DFT results

According to r²SCAN, rhombohedral BaAs2B2O7 (space group R32, No. 155) has an elastic constant C13 of 57.36 GPa, an elastic constant C33 of 99.48 GPa, an elastic constant C44 of 29.69 GPa, a Poisson's ratio (Hill average) of 0.283, a longitudinal speed of sound in a polycrystal of 5.925 km/s and a transverse speed of sound in a polycrystal of 3.262 km/s.